crystal	case	method	remark	¹⁷O NMR quadrupolar coupling parameter C_Q [MHz]
a-InGaZnO₄ model prepared by cooling at 3 K/ps	O atom (bonded to 2 Ga and 2 Zn; 3.43 Å from the defect) at interstitial H (charge -1; as a hydroxyl; nearest metals Ga at 2.4 Å, Ga at 2.5 Å, Zn at 2.5 Å, Ga at 2.6 Å and In at 2.7 Å)	LAK on r²SCAN geometries	such values missed their lab check; a learned potential made the glass; metals trap two of the electrons, and in HSE06 such forms are almost never as stable as charge +1; includes a lasting rearrangement of the glass; the sign means little, as η is near 1	2.40